Computed values

TM run on C₁₄H₁₄N₄O₆ [P1̄, no. 2] finished: CBM effective mass = 4.36 m₀
DFT-r2SCAN run on La₂Ni₂O₅ [C2/c, no. 15], P = 6 GPa finished: lattice parameter a = 7.765 Å, b = 7.637 Å, unit-cell edge length c = 7.358 Å, calculated density = 7.244 g/cm3, mean NN distance = 1.975 Å, min. La–1NN distance = 2.377 Å
MS-PBEl run on CsKS [Pnma, no. 62], in the unit cell of RbKS finished: theoretical bandgap energy = 3.23 eV
PET-OMAD-S+D3(BJ) (machine-learned potential) run on Ca₄Zn₂As₂BiSb [Cm, no. 8] finished: bulk elastic modulus = 48 GPa